Sc2SbAsO8 (P-1) / DFT-HSE06 (remark: doubtful: it includes the strain energy of another functional's geometry) / enthalpy of mixing ΔH_mix from the P21/c end members ScSbO4 and ScAsO4 7.472 meV/atom